{"formula": "VWS2Se2", "sg": "P-6m2, #187", "case": "constrained to the TaWS2Se2 lattice", "xc": "PBE+D3(BJ)", "net spin moment [μB per atom]": 0.15}